First-principles data

crystal, symmetry, method, result
CuZnSi4O10, P4/ncc, r2SCAN+U, largest spin moment within a sphere 0.73 μB; best other order less best altermagnet -0.4 meV per magnetic atom
La3MnAl3Si2, P-62m, DFT-r2SCAN, largest spin moment within a sphere 3.64 μB